Computed values

formula	space group	method	calculated band gap [eV]
Ti2TaCu6	P6/mmm	r2SCAN	0.00